First-principles data

compound & system & method & remark & result \\
\hline
one antimony atom incorporated on the aluminum sublattice of Al$_{3}$Sc at 4.9 Å below the Al/Sc-terminated (111) face & - & rev-vdW-DF2 & - & Sb z-coordinate relative to the top atoms of the clean slab (positive towards vacuum) -4.89 Å; shift of Sb from its lattice site 0.03 Å; distance between Sb and the closest Sc atom 2.88 Å; distance between Sb and the closest Al atom 2.98 Å; Sb Bader charge -1.34 e; maximum atomic displacement d$_{max}$ in the host 0.17 Å \\
Sb in place of one Rh atom 2.3 Å below the Al/Rh-terminated RhAl(110) surface & - & rev-vdW-DF2 & metastable, as a structure with a displaced host atom lies over 1 eV lower & Sb z-coordinate relative to the top atoms of the clean slab (positive towards vacuum) -1.85 Å; shift of Sb from its lattice site 0.40 Å; distance between Sb and the closest Rh atom 2.69 Å; distance between Sb and the closest Al atom 2.74 Å; Sb Bader charge -0.37 e; maximum atomic displacement d$_{max}$ in the host 0.57 Å \\
Cu(110) slab with a single Sb-for-Cu substitution at 2.5 Å depth & - & rev-vdW-DF2 & - & Sb z-coordinate relative to the top atoms of the clean slab (positive towards vacuum) -2.43 Å; shift of Sb from its lattice site 0.05 Å; distance between Sb and the closest Cu atom 2.61 Å; Sb Bader charge 0.19 e; maximum atomic displacement d$_{max}$ in the host 0.24 Å \\
one Sb atom filling a single Mo vacancy 5.0 Å beneath the Si-terminated (112) facet of tetragonal-phase MoSi$_{2}$ & - & rev-vdW-DF2 & - & Sb z-coordinate relative to the top atoms of the clean slab (positive towards vacuum) -4.78 Å; shift of Sb from its lattice site 0.27 Å; distance between Sb and the closest Si atom 2.71 Å; distance between Sb and the closest Mo atom 3.02 Å; Sb Bader charge 0.07 e; maximum atomic displacement d$_{max}$ in the host 0.46 Å \\
Sb in place of one Al atom 2.4 Å below the Al(111) surface & - & rev-vdW-DF2 & - & Sb z-coordinate relative to the top atoms of the clean slab (positive towards vacuum) -2.32 Å; shift of Sb from its lattice site 0.07 Å; distance between Sb and the closest Al atom 2.92 Å; Sb Bader charge -1.16 e; maximum atomic displacement d$_{max}$ in the host 0.18 Å \\
one antimony atom incorporated on the cobalt sublattice of CoAl at 4.1 Å below the Al/Co-terminated (110) face & - & rev-vdW-DF2 & - & Sb z-coordinate relative to the top atoms of the clean slab (positive towards vacuum) -3.97 Å; shift of Sb from its lattice site 0.17 Å; distance between Sb and the closest Al atom 2.63 Å; distance between Sb and the closest Co atom 2.71 Å; Sb Bader charge -1.14 e; maximum atomic displacement d$_{max}$ in the host 0.36 Å \\
Sb filling a single Ni vacancy 3.8 Å beneath the δ-Ni$_{2}$Si(100) surface with Ni termination & indexed with b < a < c & rev-vdW-DF2 & a host atom moved far off its site; metastable, as a structure with a displaced host atom lies lower & Sb z-coordinate relative to the top atoms of the clean slab (positive towards vacuum) -3.58 Å; shift of Sb from its lattice site 0.36 Å; distance between Sb and the closest Ni atom 2.50 Å; distance between Sb and the closest Si atom 2.75 Å; Sb Bader charge 0.32 e; maximum atomic displacement d$_{max}$ in the host 1.41 Å \\
single Sb-for-Rh substitution 0.5 Å deep in Si-terminated RhSi(011) (MnP prototype) & indexed with b < a < c, Sb off-site after relaxation & rev-vdW-DF2 & metastable, as the impurity lies lower away from the site & Sb z-coordinate relative to the top atoms of the clean slab (positive towards vacuum) 0.87 Å; shift of Sb from its lattice site 1.56 Å; distance between Sb and the closest Rh atom 2.67 Å; distance between Sb and the closest Si atom 2.77 Å; Sb Bader charge 0.21 e; maximum atomic displacement d$_{max}$ in the host 0.41 Å \\
Sb_Si in NbSi$_{2}$(10$\bar{1}$2) (Si termination, depth 4.1 Å) & - & rev-vdW-DF2 & - & Sb z-coordinate relative to the top atoms of the clean slab (positive towards vacuum) -4.07 Å; shift of Sb from its lattice site 0.06 Å; distance between Sb and the closest Nb atom 2.70 Å; distance between Sb and the closest Si atom 2.72 Å; Sb Bader charge -0.32 e; maximum atomic displacement d$_{max}$ in the host 0.17 Å \\
Rh(100) slab with a single Sb-for-Rh substitution at 1.8 Å depth & - & rev-vdW-DF2 & - & Sb z-coordinate relative to the top atoms of the clean slab (positive towards vacuum) -1.75 Å; shift of Sb from its lattice site 0.08 Å; distance between Sb and the closest Rh atom 2.68 Å; Sb Bader charge 0.82 e; maximum atomic displacement d$_{max}$ in the host 0.10 Å \\
Nb(110) slab with a single Sb-for-Nb substitution at 2.2 Å depth & - & rev-vdW-DF2 & - & Sb z-coordinate relative to the top atoms of the clean slab (positive towards vacuum) -2.28 Å; shift of Sb from its lattice site 0.04 Å; distance between Sb and the closest Nb atom 2.89 Å; Sb Bader charge -0.78 e; maximum atomic displacement d$_{max}$ in the host 0.10 Å \\
Sb_Mo defect 1.5 Å beneath the Si-terminated (110) surface of Mo$_{3}$Si & relaxed Sb position: off-site & rev-vdW-DF2 & - & Sb z-coordinate relative to the top atoms of the clean slab (positive towards vacuum) 0.62 Å; shift of Sb from its lattice site 2.15 Å; distance between Sb and the closest Si atom 2.55 Å; distance between Sb and the closest Mo atom 3.04 Å; Sb Bader charge -0.25 e; maximum atomic displacement d$_{max}$ in the host 0.29 Å \\
Ti(0001) slab with a single Sb-for-Ti substitution at 2.2 Å depth & - & rev-vdW-DF2 & magnetic, but relaxed without spin & Sb z-coordinate relative to the top atoms of the clean slab (positive towards vacuum) -2.26 Å; shift of Sb from its lattice site 0.10 Å; distance between Sb and the closest Ti atom 2.83 Å; Sb Bader charge -1.61 e; maximum atomic displacement d$_{max}$ in the host 0.13 Å \\
one Sb-for-Si substitution 2.5 Å deep in tetragonal WSi$_{2}$(112) with Si termination & - & rev-vdW-DF2 & metastable, as a structure with a displaced host atom lies lower & Sb z-coordinate relative to the top atoms of the clean slab (positive towards vacuum) -2.41 Å; shift of Sb from its lattice site 0.12 Å; distance between Sb and the closest W atom 2.66 Å; distance between Sb and the closest Si atom 2.70 Å; Sb Bader charge 0.04 e; maximum atomic displacement d$_{max}$ in the host 0.52 Å \\
Sb_Ta defect 0.8 Å beneath the Si-terminated (10$\bar{1}$2) surface of TaSi$_{2}$ & relaxed Sb position: off-site & rev-vdW-DF2 & metastable, as the impurity lies lower away from the site & Sb z-coordinate relative to the top atoms of the clean slab (positive towards vacuum) 1.19 Å; shift of Sb from its lattice site 1.99 Å; distance between Sb and the closest Si atom 2.70 Å; Sb Bader charge 0.09 e; maximum atomic displacement d$_{max}$ in the host 0.64 Å \\
Sb_Si in IrSi(011) (Si termination, depth 2.7 Å) & indexed with b < a < c & rev-vdW-DF2 & - & Sb z-coordinate relative to the top atoms of the clean slab (positive towards vacuum) -2.48 Å; shift of Sb from its lattice site 0.20 Å; distance between Sb and the closest Ir atom 2.56 Å; distance between Sb and the closest Si atom 2.94 Å; Sb Bader charge 0.91 e; maximum atomic displacement d$_{max}$ in the host 0.45 Å \\
Sb in place of one Si atom 1.5 Å below the Si-terminated CoSi2(111) surface & - & rev-vdW-DF2 & metastable, as the impurity lies lower away from the site & Sb z-coordinate relative to the top atoms of the clean slab (positive towards vacuum) -1.40 Å; shift of Sb from its lattice site 0.06 Å; distance between Sb and the closest Co atom 2.41 Å; distance between Sb and the closest Si atom 2.75 Å; Sb Bader charge 0.34 e; maximum atomic displacement d$_{max}$ in the host 0.20 Å \\
W(110) slab with a single Sb-for-W substitution at 2.2 Å depth & - & rev-vdW-DF2 & - & Sb z-coordinate relative to the top atoms of the clean slab (positive towards vacuum) -2.14 Å; shift of Sb from its lattice site 0.02 Å; distance between Sb and the closest W atom 2.78 Å; Sb Bader charge -0.16 e; maximum atomic displacement d$_{max}$ in the host 0.13 Å \\
one antimony atom incorporated on the nickel sublattice of NiAl at 2.1 Å below the Al/Ni-terminated (110) face & - & rev-vdW-DF2 & metastable, as a structure with a displaced host atom lies over 1 eV lower & Sb z-coordinate relative to the top atoms of the clean slab (positive towards vacuum) -1.74 Å; shift of Sb from its lattice site 0.40 Å; distance between Sb and the closest Ni atom 2.59 Å; distance between Sb and the closest Al atom 2.67 Å; Sb Bader charge -0.97 e; maximum atomic displacement d$_{max}$ in the host 0.61 Å \\
Sb_Al in the topmost plane of θ-CuAl$_{2}$(001) (Al termination) & - & rev-vdW-DF2 & - & Sb z-coordinate relative to the top atoms of the clean slab (positive towards vacuum) 0.66 Å; shift of Sb from its lattice site 0.73 Å; distance between Sb and the closest Cu atom 2.71 Å; distance between Sb and the closest Al atom 2.84 Å; Sb Bader charge -0.36 e; maximum atomic displacement d$_{max}$ in the host 0.24 Å \\